Calculations on Cs₂RbSeF (P4/mmm) with r²SCAN+rVV10 yield a distance to the next valence band of 0.09 eV.

Calculations on LaAgSe₂ (P2₁2₁2₁) with r²SCAN+rVV10 yield a distance to the next valence band of 0.19 eV.

Calculations on AgCuTiSe₃ (P2₁/m) with DFT-r2SCAN yield a distance to the next valence band of 0.21 eV.

With r²SCAN+rVV10, we obtain for Na₂PbHgCl₆ (R3) a distance to the next valence band of 0.64 eV.

With r²SCAN+rVV10, we obtain for In₂H₂Te₂SO₁₁ (C2/c) a distance to the next valence band of 0.00 eV.

Calculations on strontium amide (I4₁/amd) with DFT-r2SCAN yield a distance to the next valence band of 0.00 eV.

Calculations on CsNa3Hg4F12 (Im-3) with DFT-r2SCAN yield a distance to the next valence band of 0.00 eV.

Calculations on lithium tetrahydrogallate (Cmcm) with DFT-r2SCAN yield a distance to the next valence band of 0.12 eV.

Calculations on Cd3ZnF8 (Pm-3m) with DFT-r2SCAN yield a distance to the next valence band of 0.00 eV.

With DFT-r2SCAN, we obtain for AgVO3 (P21/m) a distance to the next valence band of 0.00 eV.

Calculations on SrGeSeO6 (P312) with DFT-r2SCAN yield a distance to the next valence band of 0.03 eV.

With DFT-r2SCAN, we obtain for dipotassium dodecahydrododecaborate (Fm3̄) a distance to the next valence band of 0.00 eV.